Computed values

Mo3Co [Cmmm]
functional: EAM (force field)
remark: doubtful: it relaxed to a cell whose proportions differ from the given one's by over 8%; without LO-TO splitting
highest phonon wavenumber at q = 0 (without LO–TO splitting): 281 cm⁻¹

Sb2O5 [Fdd2], -1% equibiaxial strain in (001)
functional: DFT-r2SCAN
remark: without LO-TO splitting
highest phonon wavenumber at q = 0 (without LO–TO splitting): 902 cm⁻¹

HfMnCuRh [F-43m], at the lattice parameters of HfMnIrRh
functional: PET-OMat-S (machine-learned potential)
remark: without LO-TO splitting
highest phonon wavenumber at q = 0 (without LO–TO splitting): 180 cm⁻¹

Pd9CdIn2 [P-3m1]
functional: DFT-PBEsol
remark: without LO-TO splitting
highest phonon wavenumber at q = 0 (without LO–TO splitting): 206 cm⁻¹